Crystal; Space group; Functional; Effective mass of conduction electrons within the a–b plane [m_e]; Effective electron mass in the c direction [m_e]
CsTlCl₂; R-3m, rhombohedral; r2SCAN+rVV10; 0.47; 0.63